Compound	System	Functional	Remark	Result
near-interface N dangling bond with mixed back bonds (two Si, one Ga) for Si₃N₄ on polar-oriented GaN	1.4 Å into the amorphous Si3N4 from interface 1, the Ga face, (0001), of GaN against Si3N4, total charge +1, reaction: N-H + H on an anion → bare N + H2	HSE06 + transition-state theory with a kT/h prefactor	one path at one site in one model; a lower spin state wasn't relaxed; not checked against measurements	base-10 logarithm of the zero-point-corrected forward rate in s⁻¹ at 125 °C -49.0; base-10 logarithm of the zero-point-corrected forward rate in s⁻¹ at 400 °C -23.4; log10 of the backward rate constant in s⁻¹, including ZPE correction, at 125 °C 10.3; log10 of the backward rate constant in s⁻¹, including ZPE correction, at 400 °C 11.6
otherwise H-saturated Si(111)	reaction Ge2H6(g) → Ge2H5* + H* (dissociative adsorption) at two neighbouring top atoms (bare Si and bare Si), lateral cell area of 1.15 nm²	transition-state theory on r2SCAN+rVV10	this method missed its lab check on barriers	log10 of the reaction rate per free site in s⁻¹ from the gas at 1 Torr and 400 °C 3.1; log10 of the reaction rate per free site in s⁻¹ from the gas at 1 Torr and 600 °C 2.7; log10 of the reaction rate per free site in s⁻¹ from the gas at 1 Torr and 800 °C 2.6; log10 of the reaction rate per free site in s⁻¹ from the gas at 1 Torr and 1000 °C 2.5; log10 of the rate constant in s⁻¹ from the adsorbed state at 400 °C 11.5; log10 of the rate constant in s⁻¹ from the adsorbed state at 600 °C 11.6
amorphous InGaZnO₄	O atom (bonded to 2 In and 2 Ga at 1.87 to 2.26 Å), sample 8, generated by quenching, no defect introduced	LAK on r2SCAN geometries	such values missed their lab check; a learned potential made the glass	C_Q(¹⁷O) 1.57 MHz
dipolar dissociation (DD) channel e⁻ + GeHBr → H⁻ + [GeBr]⁺ + e⁻ (gas phase)	-	B2GP-PLYP-D3(BJ)//ωB97X-D3(BJ)	not checked against measurements	thermodynamic energy threshold E_thr at 0 K 9.43 eV
the gas-phase dissociative ionization e⁻ + Hnacnac → CH3NHCCHC(CH3)NCH3 + CH3⁺ + 2 e⁻	parent molecule: N,N'-dimethyl-2,4-pentanediimine (enamine)	ωB97M-V//ωB97X-D3(BJ)	-	thermodynamic energy threshold E_thr at 0 K 14.04 eV
Ru(0001), with a quarter layer of O in hcp hollows (2×2)	I atom (bonded to 3 Ru of the surface) of reacted SiH2I2 (split into HISi (on O and Ru), H (on Ru) and I (on Ru)), coverage 0.99 per nm²	PBEsol ΔSCF on r2SCAN+rVV10 geometries	not checked against measurements; other products may be lower	I 3d5/2 core-level shift (CLS) from I bound to Si in gas-phase SiH₂I₂ after conversion to the vacuum scale by adding the adsorbate-free surface's work function -1.57 eV
pristine Ir(111)	F atom (bonded to Ir of the surface; one of 2 alike) of reacted XeF2 (split into Xe (on Ir) and 2 × F (on Ir)), at a coverage of 0.98/nm²	PBEsol ΔSCF on r2SCAN+rVV10 geometries	not checked against measurements; other products may be lower	F 1s core-level shift (CLS) from F bound to Xe in gas-phase XeF₂ after conversion to the vacuum scale by adding the adsorbate-free surface's work function -3.77 eV
hexagonal gallium mononitride	Beᵢ diffusion, path: the lowest for long-range travel within one plane, charge +2	HSE06	not checked against measurements	migration energy barrier 0.82 eV
amorphous multicomponent oxide with In, Ga and Zn cations in a mole ratio of 4:2:3	O atom (bonded to 2 In, 1 Ga and 1 Zn; 3.68 Å from the defect) at interstitial H (charge -1; as H on metal; nearest metals Zn at 1.6 Å, In at 1.9 Å, In at 2.4 Å, In at 3.1 Å and In at 3.2 Å)	LAK on r2SCAN geometries	such values missed their lab check; a learned potential made the glass; usually not the lowest form at this charge; includes a lasting rearrangement of the glass	C_Q(¹⁷O) -1.64 MHz
pseudomorphic osmium on rhenium (0001)	-	PBEsol	the same calculation in r2SCAN+rVV10 missed its lab check on wetting	ΔE_f (ML 1) per atom vs. unstrained bulk metal, negative for wetting -0.14 eV; layer 2 addition energy per atom, relative to the equilibrium bulk metal 0.24 eV; layer 3 addition energy per atom, relative to the equilibrium bulk metal -0.01 eV; Δγ = (E_ML/sub − E_sub − N E_bulk)/A -0.35 J/m2; E_b(1 ML) = (E_slab + N E_atom − E_ML/slab)/N 9.60 eV; overlayer-to-subsurface energy difference per atom, E_sub − E_surf, for the first ML capped by one substrate layer 0.09 eV
amorphous In-Ga-Zn oxide (In:Ga:Zn = 3:1:2)	O atom (of a hydroxyl; neighbours Ga at 1.92 Å (which has 5 O), Zn at 2.07 Å (4 O), In at 2.52 Å (5 O); H at 0.992 Å; 0.99 Å from the defect) at interstitial H (charge +1; as a hydroxyl; nearest metals Zn at 2.3 Å, Ga at 2.4 Å, Zn at 2.7 Å, In at 2.8 Å and Ga at 2.9 Å), 1 eV broadening, energy scale calibrated to ZnO's measured peak	r2SCAN with half a core hole	such values missed their lab check; a learned potential made the glass	O K-edge absorption onset at a cross section of 0.25 Mb 534.53 eV; absorption-weighted mean photon energy ⟨E⟩ at the O K edge from 528 to 548 eV 540.14 eV; O K-edge XANES peak energy (peak 1 of 2) 539.5 eV; energy position of oxygen K-edge XANES peak 2 of 2 541.4 eV
reaction SiFCl₂I⁺(g) → SiFCl₂(g) + I⁺(g)	-	ωB97M-V//ωB97X-D3(BJ)	not checked against measurements	energy change on dissociation at 0 K 3.66 eV
hydroxylated hexagonal La₂O₃(0001) surface with 10.0 OH/nm²	band of the O-H stretch of hydrogen-bonded OH bonded to three La (one mode per cell), A_cell = 1.2 nm²	PBEsol	not checked against measurements; one of several forms of this termination	IR band intensity per simulation cell (electric field along the surface normal) 14 km/mol
the gas-phase dissociation Al(AsH3)⁺ → Al⁺ + AsH3	-	ωB97M-V//ωB97X-D3(BJ)	not checked against measurements	energy change on dissociation at 0 K 0.63 eV
a-SiO₂	one HF molecule, at the bottleneck of one simulation cell, within a ring of 7 Si and 7 O, centered 2.22 Å from the nearest atom of the unperturbed glass, shortest contact H···O 1.51 Å	rev-vdW-DF2 on r2SCAN+rVV10 geometries	not checked against measurements; a learned potential made the glass; one of the path's saddles is unconfirmed, so the barrier may be too low	permeation energy barrier ΔE_perm (top of the easiest pathway through the glass, with the free gas as zero) 0.17 eV; diffusion activation energy E_D (maximum along the most favourable pathway through the glass, measured from the most stable site) 0.63 eV
amorphous hydrogenated silicon carbonitride (a-SiCN:H) containing 39 at.% hydrogen (Si₃₆N₂₂C₂₈H₅₄ model)	reaction Si-C + H2S → Si-SH + H-C of one molecule with one Si-C bond, attack on Si bonded to 2 N and 2 C, cleaving one 1.92 Å bond to C that carries 1 H and 3 Si, at 93°, 102° and 146° to that bond, site chosen for low TS energy	r2SCAN+rVV10	the glass is a bond-switching model	change in zero-point energy on forming the prereaction complex from the gas-phase molecule and the empty glass 0.04 eV; reaction-energy zero-point correction ΔZPE (free gas and pristine glass as reference) 0.18 eV